Computed values

crystal & space group & functional & lowest optical phonon at the zone centre (negative if imaginary) [cm⁻¹] \\
\hline
Zn6SSe4Te & P3m1 & PET-OMat-S (machine-learned potential) & 30.19 \\